Simulation summary

## atomic F adsorbed on Mo(321) precovered with 10.8 F per nm², 1.11 nm² cell
rev-vdW-DF2 results
net Bader charge of the adsorbate: -0.65 e
adsorption-induced work function change: 0.23 eV
largest harmonic frequency of the adsorbed species: 432 cm^-1

## HCOOH on the fully Si–CH3 terminated Si(111) surface, molecular adsorbate, areal density 0.87 nm⁻²
r2SCAN+rVV10 results
net Bader charge of the adsorbate: -0.02 e
shift in the local vacuum level above the surface upon adsorption: -0.05 eV

## SiH2Cl2 on H-covered Ru(0001) (θ_H = 1 ML, fcc hollows), molecular adsorbate, areal density 0.99 nm⁻²
r2SCAN+rVV10 results
net Bader charge of the adsorbate: -0.01 e
work function change upon adsorption: -0.19 eV

## CHCHCHC on Rh(111)
rev-vdW-DF2 results
net Bader charge of the adsorbate: -0.52 e
change in work function due to adsorption of one adsorbate per 1.01 nm²: -0.61 eV
largest harmonic frequency of the adsorbed species: 3067 cm^-1

## AlHMe2 adsorbed on amorphous HfO2 with 6.7 OH per nm², molecular adsorbate, areal density 0.84 nm⁻²
r2SCAN+rVV10 results
remark: one small patch, and a learned potential made the glass
net Bader charge of the adsorbate: 0.12 e
shift in the local vacuum level above the surface upon adsorption: 0.31 eV

## HBr on unpassivated CoSi2(111), Si-Co-Si trilayer-terminated, molecular adsorbate, areal density 0.91 nm⁻²
r2SCAN+rVV10 results
remark: at best metastable, as a reacted form is lower in r2SCAN+rVV10
net Bader charge of the adsorbate: -0.07 e
work function change upon adsorption: 0.33 eV

## SiH2(NMe2)2 adsorbed on α-cristobalite SiO2(101) with 2.4 OSiMe3 and 2.4 OH per nm², molecular adsorbate, areal density 0.61 nm⁻²
r2SCAN+rVV10 results
remark: distant slab atoms move, so it may depend on the cell's size; one of several forms of this termination
net Bader charge of the adsorbate: 0.07 e
shift in the local vacuum level above the surface upon adsorption: -0.07 eV

## (3-dimethylaminopropyl)dimethylindium adsorbed on bare bixbyite In2O3(111), molecular adsorbate, areal density 0.56 nm⁻²
r2SCAN+rVV10 results
remark: partly dissociated, with a bond stretched by over 18%; electrons probably enter the slab's conduction band, so it's sensitive to the cell and method; a lower structure may have been missed
net Bader charge of the adsorbate: 1.24 e
shift in the local vacuum level above the surface upon adsorption: -1.65 eV

## HBr on clean anatase TiO2(101), molecular adsorbate, areal density 0.86 nm⁻²
r2SCAN+rVV10 results
remark: at best metastable, as a reacted form is lower in r2SCAN+rVV10
net Bader charge of the adsorbate: 0.05 e
shift in the local vacuum level above the surface upon adsorption: -0.35 eV

## AsH3 adsorbed on bare β-Ga2O3(010), coverage 0.73 per nm², intact
r2SCAN+rVV10 results
remark: the surface is metastable, as it has a lower form; at best metastable, as a reacted form is lower in r2SCAN+rVV10
net Bader charge of the adsorbate: 0.23 e
shift in the local vacuum level above the surface upon adsorption: -0.72 eV

## SiH3(NMe2) adsorbed on bare TiN(100), molecular adsorbate, areal density 0.86 nm⁻²
r2SCAN+rVV10 results
net Bader charge of the adsorbate: 0.10 e
work function change upon adsorption: -0.04 eV

## TaI2 adsorbed on N-terminated ε-TaN(10-11)
rev-vdW-DF2 results
remark: some starts fell apart, so it may be short-lived
net Bader charge of the adsorbate: 0.30 e
change in work function due to adsorption of one adsorbate per 1.12 nm²: -0.16 eV
largest harmonic frequency of the adsorbed species: 196 cm^-1

## CH3CH2CH2 on Co(0001)
rev-vdW-DF2 results
net Bader charge of the adsorbate: -0.32 e
change in work function due to adsorption of one adsorbate per 0.85 nm²: -0.90 eV
largest harmonic frequency of the adsorbed species: 3015 cm^-1

## SiCl4 on the AlN(0001) surface with 3/4 ML NH2 and 1/4 ML NH3 on the top Al atoms, molecular adsorbate, areal density 1.00 nm⁻²
r2SCAN+rVV10 results
remark: the slab has an unscreened polarization field; at best metastable, as a reacted form is lower in r2SCAN+rVV10
net Bader charge of the adsorbate: 0.00 e
shift in the local vacuum level above the surface upon adsorption: -0.03 eV

## SiH2Br adsorbed on the (131) surface of C54-phase TiSi2 with mixed Si/Ti termination (lattice parameters a < b < c)
rev-vdW-DF2 results
net Bader charge of the adsorbate: -0.69 e
change in work function due to adsorption of one adsorbate per 1.11 nm²: 0.28 eV
largest harmonic frequency of the adsorbed species: 2084 cm^-1

## AlH3(NMe3) adsorbed on hydroxylated α-Al2O3(0001), with 15.3 bridging OH per nm², coverage 0.73 per nm², intact
r2SCAN+rVV10 results
net Bader charge of the adsorbate: 0.10 e
shift in the local vacuum level above the surface upon adsorption: -0.32 eV